Computed values

PW6B95-D3(BJ)//ωB97X-D3(BJ) gives the gas-phase conversion of RhCl₃ to Rh(NH₂NH)Cl₂ via protonolysis by N₂H₄ with release of HCl (remark: the same calculation in ωB97M-V missed its lab check on activation energies; the saddle lies below the separated products; a ground state's spin is unsure) an activation enthalpy at 298 K (from separated reactants, singlet path) of -141.3 kJ/mol.
rev-vdW-DF2 predicts that the reaction Ir(acac)(CO)2* → Ir(CO)2* + acac* on Si-terminated IrSi(011) (axes b < a < c) (acac: acetylacetonate) (remark: this method puts whole depositions too far uphill) has a reaction energy (each species adsorbed separately) of -1.32 eV.
DFT-r2SCAN gives an O atom (neighbours In at 2.09 Å (which has 5 O), In at 2.13 Å (4 O), Zn at 2.17 Å (4 O), In at 2.39 Å (5 O); 1.39 Å from the defect) at an O vacancy (charge +2; the missing O was bonded to 4 In; nearest metals In at 2.1 Å, In at 2.4 Å, In at 2.6 Å, In at 2.6 Å and Zn at 3.4 Å) in amorphous 10:1:1 indium-gallium-zinc oxide (remark: such values missed their lab check; a learned potential made the glass) a quadrupole coupling C_Q of ¹⁷O of 2.46 MHz and a field-gradient asymmetry η of 0.50.
DFT-PBEsol predicts that a single In adatom on Si(111), with one H on each top Si atom (remark: the same calculation in r2SCAN+rVV10 missed its lab check on metal adatoms; a lower site between the capping atoms may have been missed) has an adsorption energy from the free atom (negative if bound) of -1.089 eV.
ωB97M-V//ωB97X-D3(BJ) gives gaseous FeF2(CO)3 (name: tricarbonyldifluoroiron) a ground-state spin multiplicity of 5.
RPBE//PBE0-D3(BJ) predicts that the gas-phase reaction Ta((CH3)3CN)(N(CH3)2)3 → Ta(N(CH3)2)3 + (CH3)3CN (remark: not checked against measurements; a species has a lower, rearranged form) has a reaction enthalpy at 298 K of 535.9 kJ/mol.
transition-state theory on r2SCAN+rVV10 predicts that the reaction O-H* + Ru(EtCp)2 → O-Ru(EtCp)* + EtCpH (Ru(EtCp)2 = bis(ethylcyclopentadienyl)ruthenium) at a full inhibitor layer of trimethoxy(propyl)silane (bound by Si(nPr)(OMe)3 + H* → SiC5H13O2* + CH4O; 2.0 per nm²), less one molecule per cell, on a-TiO₂ (4.1 OH/nm²) (lateral cell area 1.46 nm², under 10 Pa of gas) (remark: not checked against measurements; one patch of a glass that a learned potential made; with estimated vibrations) has a Arrhenius activation energy of the reaction from the adsorbed state (250 °C) of 1.74 eV, a log10 of the prefactor of the reaction from the adsorbed state in s⁻¹ (250 °C) of 13.0, a log10 of the rate constant of the reaction from the adsorbed state in s⁻¹ (250 °C) of -3.7, a log10 of the reverse rate constant in s⁻¹ (250 °C) of 5.2, a Arrhenius activation energy of desorption of the gaseous product (250 °C) of 1.64 eV and a log10 of the prefactor of desorption of the gaseous product in s⁻¹ (250 °C) of 18.3.
RPBE ΔSCF on r2SCAN+rVV10 geometries gives an N atom (in C8H25MoN4; bonded to 2 C and Mo; N-C 1.45 Å, N-Mo 2.02 Å) of reacted Mo(NMe2)4 (turned into C8H25MoN4 (with H from the slab, on Ru)) on Ru(0001) with 1 ML of H in fcc sites (at a coverage of 0.99/nm²) (remark: its lab check passed, but had no case like this; other products may be lower) a core-level N 1s binding energy (from the Fermi level, calibrated to one measured line) of 397.64 eV.
r2SCAN+rVV10 gives a free-standing (111) film of 5 cation layers cut from polar orthorhombic (Pca21) ZrO2 (polar axis c, in-plane lattice relaxed, with areas as cut, with 1 × (OH⁻ added on the positive face and H⁺ added on the negative face) per 46 Å² cell) (remark: not checked against measurements) a mean cation Bader charge in cation layer 1 (counted from the polarization's positive face) of 2.65 e, a mean cation Bader charge in cation layer 2 (counted from the polarization's positive face) of 2.68 e, a mean cation Bader charge in cation layer 3 (counted from the polarization's positive face) of 2.68 e, a mean cation Bader charge in cation layer 4 (counted from the polarization's positive face) of 2.68 e and a mean cation Bader charge in cation layer 5 (counted from the polarization's positive face) of 2.65 e.
LAK on r2SCAN geometries predicts that a Zn atom (bonded to 4 O; 3.70 Å from the defect) at an O vacancy holding two H (charge +2; as one H on metal and a hydroxyl; the missing O was bonded to 3 In and 1 Zn; nearest metals In at 2.1 Å, In at 2.1 Å, In at 2.6 Å, Zn at 2.7 Å and Ga at 3.2 Å) in a-InGaZnO₄ (cooling rate 3 K/ps) (remark: such values missed their lab check; a learned potential made the glass) has a quadrupole coupling C_Q of ⁶⁷Zn of 18.8 MHz.
DFT-r2SCAN predicts that a Ga atom (bonded to 5 O; 2.46 Å from the defect) at interstitial H (charge -1; as a hydroxyl; nearest metals Ga at 2.3 Å, Ga at 2.4 Å, Ga at 2.5 Å, In at 2.5 Å and In at 2.8 Å) in amorphous 2:3:1 indium-gallium-zinc oxide (remark: such values missed their lab check; a learned potential made the glass; it may ionize in a larger cell; metals trap two of the electrons, and in HSE06 such forms are almost never as stable as charge +1) has a quadrupole coupling C_Q of ⁷¹Ga of 17.7 MHz and a field-gradient asymmetry η of 0.87.
LDA + Landauer transport gives Co substituting for Al at the (211) twin boundary in θ-CuAl2 (1.36 solute atoms per nm²) (remark: the same calculation in r2SCAN missed its lab check on pure metals' clean boundaries; may include another fault beside the boundary; what a magnetic solute adds depends strongly on the functional; the functionals differ on the solute's moment; may not be converged; its magnetic state is unsure) a specific resistance of one spin channel alone (spin up) of 2.05 fΩ m² and a specific resistance of one spin channel alone (spin down) of 2.05 fΩ m².
rev-vdW-DF2 predicts that a pseudomorphic Nb film on Fe(100) (remark: the same calculation in r2SCAN+rVV10 missed its lab check on wetting; the program warned about an electronic state) has a binding energy per atom of the first monolayer against free atoms (positive if bound) of 7.45 eV.
DFT-r2SCAN gives interstitial H near the interface of Al2O3 on As-terminated In0.5Ga0.5As(001) (9.2 Å into the In0.5Ga0.5As from interface 1, the upper As-terminated (001) face of In0.5Ga0.5As against Al2O3, bonded to 1 As + 1 In at charge +1, bonded to 1 Ga at charge -1) (remark: one site in one model; shallow levels aren't counted) a stable charge across the gap of In0.5Ga0.5As of 1 e.
harmonic transition-state theory on r2SCAN+rVV10//rev-vdW-DF2 gives the reaction Mo(Cp)* → Mo* + (Cp)* on Mo(110) precovered with 10.7 O per nm² (A = 1.12 nm²) (remark: the same calculation in rev-vdW-DF2 missed its lab check on clean surfaces' barriers; the layer rearranges into a higher form than its reference, and a lower one may exist; the layer has a lower arrangement that the search missed; the saddle has no imaginary mode on a rigid slab; DFT didn't follow the whole path) a log10 of the backward rate constant in s⁻¹ (300 °C, per site at unit coverages) of -2.4.
PBE0-D3(BJ) predicts that gaseous CI2 has a dipole moment of 1.16 D, a HOMO energy of -6.89 eV, a computed HOMO-LUMO gap of 3.42 eV, a zero-point energy of 7.5 kJ/mol, a standard entropy at 298 K of 304 J/(mol K) and a harmonic wavenumber of the strongest infrared band of 642 cm-1.
PBEsol ΔSCF on HSE06 geometries predicts that an Al atom (bonded to 4 O at 1.75 to 1.77 Å; 1.9 Å into the amorphous Al2O3 from the interface) in a stack of Al2O3 on In-terminated InAs(001) (remark: atoms' shifts narrowly missed their lab check; one small model of the interface; the frozen core made Al's shifts 12% off in test molecules) has a core-level Al 2p binding-energy shift (relative to the mean line inside the amorphous Al2O3) of -0.70 eV, an initial-state part of the Al 2p shift (relative to the mean line inside the amorphous Al2O3) of -0.49 eV and a final-state (screening) part of the Al 2p shift (relative to the mean line inside the amorphous Al2O3) of -0.21 eV.
DFT-r2SCAN predicts that an O atom (bonded to 4 Zn; 3.46 Å from the defect) at an O vacancy (charge +2; the missing O was bonded to 2 In and 2 Zn; nearest metals In at 1.8 Å, Zn at 2.2 Å, Zn at 2.5 Å, In at 2.9 Å and Zn at 3.2 Å) in amorphous In-Zn mixed oxide with a molar In-to-Zn ratio of 1:5 (remark: such values missed their lab check; a learned potential made the glass) has a quadrupole coupling C_Q of ¹⁷O of -3.01 MHz and a field-gradient asymmetry η of 0.71.
r2SCAN+rVV10 gives wurtzite Al0.75Sc0.25N with Zr on 6.25% of the cation sites and compensating vacancies on 2.08% of the cation sites (stress-free, one quasi-random Al32Sc12Zr3N48 cell) a longitudinal sound speed along c at open circuit of 8.79 km/s.
LAK on r2SCAN geometries gives an O atom (bonded to 3 In and 1 Ga; 2.68 Å from the defect) at interstitial H (charge +1; as a hydroxyl; nearest metals Ga at 2.3 Å, Ga at 2.3 Å, Ga at 2.5 Å, Ga at 2.9 Å and In at 3.2 Å) in amorphous In-Ga oxide (In:Ga = 1:1) (remark: such values missed their lab check; a learned potential made the glass) a quadrupole coupling C_Q of ¹⁷O of -2.65 MHz.
PBE0-D3(BJ)//ωB97X-D3(BJ) gives gaseous InH(OtBu) (name: (tert-butoxo)hydridoindium) (remark: not checked against measurements) a vertical ionization energy of 7.58 eV, an adiabatic ionization energy of 6.67 eV, a vertical electron affinity of 1.27 eV, an adiabatic electron affinity of 1.77 eV and an anion vertical detachment energy of 2.16 eV.
r2SCAN+rVV10 predicts that polar orthorhombic (Pca21) Hf0.5Zr0.5O2 with Zn on 3.12% of the cation sites and compensating vacancies on 1.56% of the O sites ((001) film at +2% biaxial strain, one quasi-random Zr16Hf15ZnO63 cell) (remark: not checked against measurements) has a lattice constant a of 5.348 Å, a lattice constant b of 5.139 Å and a lattice constant c of 5.019 Å.
transition-state theory on ωB97M-V//r2SCAN+rVV10 predicts that the reaction O-[C3H9Si]* + ZnEt2 → O-ZnEt* + [C3H9Si]Et (ZnEt2 = diethylzinc) at a full inhibitor layer of (dimethylamino)trimethylsilane (bound by SiMe3(NMe2) + H* → SiC3H9* + C2H7N; 2.8 per nm²) on amorphous SiO2 with 4.1 OH per nm² (1.45 nm² cell, gas at 10 Pa) (remark: not checked against measurements; one patch of a glass that a learned potential made; the slab has a lower form; with estimated vibrations) has a log10 of the rate constant of the reaction from the adsorbed state in s⁻¹ (250 °C) of -7.5.
r2SCAN on r2SCAN+rVV10 geometries predicts that the reaction Si-C + H2 → Si-H + H-C of one molecule with one Si-C bond in amorphous organosilica (SiCOH) with a quarter of its siloxane linkages replaced by Si-CH₂-Si (represented by Si₃₂C₁₆O₄₈H₃₂) (lowest among the bonds of this kind examined) (remark: the same calculation in r2SCAN+rVV10 missed its lab check on reaction energies; the glass is a bond-switching model) has a reaction energy (from the free gas and the empty glass, negative if favourable) of -0.08 eV.
r2SCAN ΔSCF on r2SCAN+rVV10 geometries predicts that an F atom (in F4Mo; bonded to Mo; one of 3 alike) of reacted MoF6 (split into F4Mo (on Al and O) and 2 × F (on Al)) on bare α-Al2O3(0001) (coverage 0.73 per nm²) (remark: not checked against measurements; other products may be lower; less sure, as electrons probably drifted into a level that the hole pulls down) has a core-level F 1s binding-energy shift (relative to F bonded to Mo in gaseous MoF6) of -3.08 eV and a final-state (screening) part of the F 1s shift (relative to F bonded to Mo in gaseous MoF6) of -1.73 eV.
RPBE//rev-vdW-DF2 predicts that Rh(PF3)3 adsorbed on Al/Rh-terminated RhAl(110) (remark: the same calculation in rev-vdW-DF2 missed its lab check) has a formation energy (against Rh(s), HF(g), PH3(g) and H2(g)) of -5.08 eV.
PBE0-D4//rev-vdW-DF2 gives solid Ga2(C4H10N2O2)(Me)4 (C4H10N2O2 has SMILES CN([O-])CCN(C)[O-]) (molecular crystal, space group Pbcn, 4 formula units per primitive cell) (remark: the same calculation in rev-vdW-DF2 missed its lab check on differences between like compounds) a static sublimation energy (no vibrations) of 104.4 kJ/mol, a sublimation enthalpy at 298 K (estimated as the static energy minus 2RT) of 99.4 kJ/mol and a D4 dispersion part of the static sublimation energy of 96.6 kJ/mol.
r2SCAN+rVV10 gives Ti-doped tetragonal Hf₀.₅Zr₀.₅O₂ (P42/nmc) with 6.25% of the cation sites substituted (polar-phase (001) in-plane lattice, ε_∥ = -2%, this phase in its lowest-energy epitaxial orientation, single quasirandom Hf₁₅Zr₁₅Ti₂O₆₄ supercell) an effective coordination number of Ti of 4.3, a mean bond length of Ti of 1.894 Å, an effective coordination number of Hf of 6.8, a mean bond length of Hf of 2.129 Å, an effective coordination number of Zr of 6.8 and a mean bond length of Zr of 2.139 Å.
LDA + Kubo-Greenwood on PBEsol geometries predicts that H atoms dispersed at random in the lattice interstices of scandium trialuminide [Pm3̄m] (2.9 per 100 host lattice sites, initially placed at the site picked by a machine-learned interatomic potential, static ions, orientationally averaged) (remark: not checked against measurements; the interstitials may not be on their most stable site; another site could change it twofold or more) has a residual resistivity of 10.2 μΩ cm and a residual resistivity per defect concentration of 3.5 μΩ cm per % of sites.
ωB97X-D3(BJ) gives the reactant complex of the gas-phase ligand exchange Cu(acac)2 + AlH3 → CuH(acac) + AlH2(acac) (doublet; acac: acetylacetonate) a Cu-O distance (bond that the reaction breaks) of 1.97 Å, a Cu-O Mayer bond order (bond that the reaction breaks) of 0.87, a Al-H distance (bond that the reaction breaks) of 1.64 Å, a Al-H Mayer bond order (bond that the reaction breaks) of 0.80, a Cu-H distance (bond that the reaction forms) of 2.10 Å and a Cu-H Mayer bond order (bond that the reaction forms) of 0.17.
ωB97M-V/SMD//B3LYP-D4 with no outer waters predicts that [CdCl(OH)(H₂O)₃] in water (distorted trigonal bipyramidal, singlet) has a HOMO energy of -10.035 eV, a LUMO energy (may be a diffuse state) of 0.463 eV, a continuum solvation energy of -180.5 kJ/mol and a dipole moment of 11.88 D.
CCSD(T)//ωB97X-D3(BJ) gives gaseous SeO2F (name: fluorodioxoselenium) (remark: not checked against measurements) a vertical ionization energy of 12.09 eV, an adiabatic ionization energy (the cation is rearranged) of 10.76 eV, a vertical electron affinity of 4.03 eV and an anion vertical detachment energy of 4.68 eV.